Calculated properties

An O atom (in C4H10AlO3; bonded to H and O; donating an H bond to O) of the adsorbed product of the step O-AlEt2* + O3 → O-AlEt(CH2CH2-OOOH)* (earlier: AlEt3 monomer binds at O-H and loses Et as C2H6) on (101)-oriented α-cristobalite SiO2 with a single-silanol surface concentration of 4.9 × 10¹⁴ cm⁻² (0.61 nm⁻² coverage) was studied in r2SCAN ΔSCF on r2SCAN+rVV10 geometries (remark: its lab check passed, but had no case like this; the product may have lower forms), where its initial-state O 1s chemical shift referenced to the substrate signal equals 1.25 eV.
Within r2SCAN ΔSCF on r2SCAN+rVV10 geometries, a surface O atom (bonded to H and 2 La, and to Hf of the adsorbate; donating an H bond to O; 0.1 Å above the adsorbate-free surface's top heavy atom) beside the adsorbed product of the step O-H* + Hf(NEtMe)4 → O-Hf(NEtMe)3* + HNEtMe on hydroxylated hexagonal La2O3(0001), with 10.0 OH per nm² (coverage 0.83 per nm²) (remark: its lab check passed, but had no case like this; one of several forms of this termination; the surface is metastable, as it has a lower form; the substrate's O line converged slowly; the product may have lower forms) is found to have an initial-state O 1s chemical shift referenced to the substrate signal of 1.42 eV.
Within r2SCAN ΔSCF on r2SCAN+rVV10 geometries, an O atom (bonded to O and 3 Hf of the surface) of adsorbed atomic O on fluorinated monoclinic HfO2(-111) with a surface F density of 18.3 × 10¹⁴ cm⁻² (0.76 nm⁻² coverage) (remark: not checked against measurements; the surface is metastable, as it has a lower form; a bond of the surface opens) is found to have an initial-state component of the O 1s binding energy shift with respect to O coordinated by 2 H atoms in gaseous H2O of 4.70 eV.